Computed values

[r²SCAN] MgTiF6 (P-31c), +3% uniaxial strain along [0001]: cell volume per atom = 12.2 Å³ per atom
[GGA-PBEsol] HfZrTiRuN4 (P2/m), +1.5% biaxial strain in the (001) plane: cell volume per atom = 10.6 Å³ per atom
[r²SCAN] Sn2SeSO10 (C2), at 6 GPa: cell volume per atom = 12.7 Å³ per atom
[GGA-PBEsol] AgAuF6 (R-3): cell volume per atom = 16.8 Å³ per atom
[GGA-PBEsol] BaGe2PdSi (I4mm): cell volume per atom = 20.4 Å³ per atom
[optPBE-vdW] AsBa (P63/mmc): cell volume per atom = 36.3 Å³ per atom
[GGA-PBEsol] ordered HfSn0.5Si0.5O4 (Cmm2): cell volume per atom = 11.1 Å³ per atom
[SevenNet-l3i5 (machine-learned potential)] Cu4GdSc (P21/m): cell volume per atom = 16.9 Å³ per atom